Simulation summary

compound & system & theory & remark & result \\
\hline
gaseous RhCp & name: (cyclopentadienyl)rhodium & ωB97M-V//ωB97X-D3(BJ) & - & ground-state 2S + 1 value 3 \\
amorphous Si$_{2}$N$_{2}$O slab bearing NH$_{2}$ (1.7 nm⁻²), OH (3.4 nm⁻²) and NH (3.4 nm⁻²) & reaction O-H* + PH2(tBu) → O-PH(tBu)* + H2 (PH2(tBu) = (tert-butyl)phosphine), supercell area of 1.18 nm² & optB88-vdW//r2SCAN+rVV10 & r2SCAN+rVV10 missed its lab check on barriers; its edge-sharing tetrahedra may be unusually reactive; one patch of a glass that a learned potential made; the slab has a lower form & activation energy from the adsorbed state 2.45 eV; transition-state level, with the zero of energy at the separated reactants 1.81 eV \\
bare RuAl(110) & I atom (in ISi; bonded to Si) of reacted SiI4 (split into ISi (on Ru) and 3 × I (on Ru)), coverage 1.00 per nm² & r2SCAN ΔSCF on r2SCAN+rVV10 geometries & not checked against measurements; other products may be lower; a charge-transfer final state, so the main line may lie higher & chemical shift of the iodine 3d5/2 binding energy relative to iodine bonded to silicon in SiI$_{4}$ vapour, corrected by adding the work function of the adsorbate-free surface -2.15 eV; final-state effect on the I 3d5/2 core-electron binding energy shift from I bonded to Si in gaseous SiI$_{4}$, with energy scales aligned by adding the adsorbate-free surface's work function -2.11 eV \\
Mo(110) (clean surface) & MoOF4 adsorbed on a full inhibitor layer of butanethiol (bound by BuSH → C4H9S* + ½ H2; 5.9 per nm²), supercell area of 1.54 nm² & optB88-vdW//r2SCAN+rVV10 & not checked against measurements; it binds more strongly between the inhibitors; the adsorbed precursor is ionized, so this holds only at about one per cell & energy of molecular adsorption, with negative values meaning bound -1.19 eV \\